Computed values

According to DFT (r2SCAN), SnZr$_{4}$C$_{2}$P (P$\bar{6}$m2) has an unscreened Drude ħω_p of 3.05 eV, a minimum Drude plasma frequency over polarization directions of 1.53 eV, a position of the lowest plasmon resonance of 18.54 eV, a solar absorptance of an opaque sample of 47 %, a luminous transmittance of a 10 nm thick film of 26 % and a spectral width of the indefinite-permittivity range of 0.00 eV.

At the r²SCAN+rVV10 level, ClO2 (Pbca) shows an average Bader charge of Cl of 1.73 e and an average Bader charge of O of -0.87 e.

According to DFT (r2SCAN), RaNbO3 (Pm-3m) has a reflectance at 450 nm of 5 %, a reflectance at 550 nm of 1 %, a reflectance at 633 nm of 69 % and a reflectance at 650 nm of 75 %.

According to DFT (r2SCAN), BiAu$_{14}$Ag (P4/mmm) has a first-neighbor distance r(Au–Au) of 2.87 angstrom, a NN Ag–Au separation of 2.95 angstrom and a NN Au–Bi separation of 2.98 angstrom.